Calculated properties

Task: estimate the rMS-RPBEl result for In4N2PAs [Pmm2] (at 3 GPa).
Answer: average volume per atom 20.6 Å3/atom

Task: estimate the PET-OMat-S (machine-learned potential) result for rhombohedral CdGe2 [R-3m].
Answer: average volume per atom 23.4 Å3/atom

Q: What does MACE-MPA-0 (machine-learned potential) give for orthorhombic AsCMo3 [Cmcm] (ε_biax = +0.5% in the (001) plane)?
A: The average volume per atom is 13.2 Å3/atom.

Task: estimate the GGA-PBEsol result for tetragonal AlCrLa2O6 [P4/mmm] (remark: not the ground state).
Answer: average volume per atom 11.0 Å3/atom

Q: What does PET-OMAD-S (machine-learned potential) give for hexagonal BaCu2Pt3 [P6/mmm] (-1.2% uniaxial strain parallel to [0001])?
A: The average volume per atom is 17.6 Å3/atom.

Q: What does GGA-PBEsol give for cubic AsTe [Fm-3m] (-0.5% uniaxial strain parallel to [001])?
A: The average volume per atom is 25.0 Å3/atom.

Task: estimate the MACE-MPA-0 (machine-learned potential) result for orthorhombic Co3Ni2RuTa2 [Cmmm].
Answer: average volume per atom 12.8 Å3/atom

Task: estimate the r²SCAN+D3(BJ) result for orthorhombic discandium trisulfide [Fddd].
Answer: average volume per atom 20.9 Å3/atom

Q: What does r²SCAN give for Ga2AlN2P [Imm2] (+0.5% biaxial strain in the (010) plane)?
A: The average volume per atom is 13.8 Å3/atom.

Q: What does CHGNet 0.3.0 (machine-learned potential) give for CGaV2 MAX phase?
A: The average volume per atom is 12.1 Å3/atom.

Task: estimate the r²SCAN+D3(BJ) result for Ta4MoSe10 [Cm].
Answer: average volume per atom 21.7 Å3/atom

Task: estimate the GGA-PBEsol result for monoclinic Ag2Au3CuIn4Sn2 [C2].
Answer: average volume per atom 21.9 Å3/atom

Task: estimate the Stillinger-Weber (force field) result for Cd2Zn2SeTe3 [P-4m2].
Answer: average volume per atom 29.5 Å3/atom

Task: estimate the rVV10 result for monoclinic AlGa3I4S4 [Cm].
Answer: average volume per atom 29.7 Å3/atom

Task: estimate the GAM result for GeSi5 [R32].
Answer: average volume per atom 20.5 Å3/atom

Q: What does r²SCAN give for orthorhombic Al2As3In [Cmc21]?
A: The average volume per atom is 24.5 Å3/atom.